Task: estimate the r²SCAN+rVV10 result for a surface O atom (bonded to Zr, and to Ta of the adsorbate; 0.1 Å below the adsorbate-free surface's top heavy atom) beside intact adsorbed TaCl5 on surface-hydroxylated m-ZrO$_2$($\bar{1}$11) (4.5 OH_br/nm²) (coverage 0.75 per nm²) (remark: a bond of the surface opens).
Answer: bond length O-Zr 2.16 Å and bond length O-Ta (to the adsorbate) 1.83 Å

Q: What does PBEsol on HSE06 geometries give for Hg$_{Ti}$ in tetragonal strontium titanium trioxide (I4/mcm, No. 140) (charge -1, spin 1/2, about C1 symmetry, nucleus: Hg with 6 O at 2.09 to 2.26 Å, part of the defect and with the most spin) (remark: this charge is never the stable one; some of the distortion may be the host's own; the isotropic part lacks core polarization)?
A: The isotropic ¹⁹⁹Hg hyperfine coupling a is -637 MHz and the axial ¹⁹⁹Hg hyperfine coupling b (A∥ = a + 2b) is -147 MHz.

Task: estimate the r²SCAN+rVV10 result for a freestanding (111)-oriented ZrO$_2$ thin film 6 cation layers thick, cut from the ferroelectric orthorhombic Pca2_1 phase (polar axis c, with 1 × (OH⁻ added on the positive face and H⁺ added on the negative face), doped with 2 Y for Zr and 1 O vacancy per 46 Å² cell, dopants in the outermost cation layer at the polarization's negative face) (remark: not checked against measurements; includes a lasting rearrangement of the host).
Answer: solution energy (taking up bixbyite Y2O3 and giving off monoclinic ZrO2) -0.424 eV per Y

Task: estimate the r²SCAN+rVV10 result for the etch step (*O)SiF3 + FNO(g) → *ONO + SiF4(g) (FNO breaking the last Si-O back bond; once the site has reacted with 2 HF) on non-crystalline SiO$_2$ bearing 4.1 fluorine atoms per nm² (at the Si that starts bonded to F at 1.56, F at 1.57, F at 1.57 and O at 1.60 Å, whose 1.60 Å bond breaks, 1.45 nm² cell) (remark: not checked against measurements; a better way to the gas may need less; one patch of a glass that a learned potential made; one site of one small amorphous model; the surface is metastable, as it has a lower form).
Answer: desorption energy of the gaseous product 0.23 eV

Q: What does ωB97M-V//ωB97X-D3(BJ) give for the reactant complex of the gas-phase protolysis Pt(acac)2 + CH3CH(CH3)OH → Pt(CH3CH(CH3)O)(acac) + Hacac (singlet; Hacac: acetylacetone (enol), acac: acetylacetonate) (remark: not checked against measurements)?
A: The enthalpy at 298 K relative to the separated reactants is -34.2 kJ/mol.

Q: What does r²SCAN on HSE06 geometries give for Mo$_{Al}$ in wurtzite aluminium nitride (P6$_3$mc, No. 186) (charge 0, spin 1/2, about Cs symmetry, nucleus: N with 3 Al at 1.87 Å and 1 Mo at 2.22 Å, 2.22 Å from the atom with the most spin) (remark: the ground state is unsure)?
A: The quadrupole coupling eQVzz/h of ¹⁴N is 0.93 MHz and the net spin on the atom (in its Voronoi cell) is 0.014 electrons.

Q: What does PBEsol on HSE06 geometries give for Pd on Hf's site in monoclinic HfO2 (P21/c) (charge +1, spin 1/2, about C1 symmetry, nucleus: O with 3 Hf at 2.04 to 2.18 Å, 2.72 Å from the atom with the most spin)?
A: The isotropic ¹⁷O hyperfine coupling a is -6.64 MHz, the axial ¹⁷O hyperfine coupling b (A∥ = a + 2b) is -13.4 MHz, the quadrupole coupling eQVzz/h of ¹⁷O is 1.20 MHz and the net spin on the atom (in its Voronoi cell) is 0.086 electrons.

Q: What does transition-state theory on RPBE//r²SCAN+rVV10 give for the etch step (*Ge)2(*GeH)Ge(CH3) + HCl(g) → (*Ge)2GeCl(CH3) + *GeH2 (HCl breaking the Ge-Ge dimer bond) on H-terminated Ge(100)-(2×1) (one H per dimer atom) (1.28 nm² cell) (remark: r2SCAN+rVV10 missed its lab check on barriers)?
A: The log10 of the rate of crossing the barrier in s⁻¹ (from the gas at 1 Torr, per free site, 25 °C) is -21.9, the log10 of the rate of crossing the barrier in s⁻¹ (from the gas at 1 Torr, per free site, 250 °C) is -11.1 and the log10 of the rate of crossing the barrier in s⁻¹ (from the gas at 1 Torr, per free site, 600 °C) is -5.2.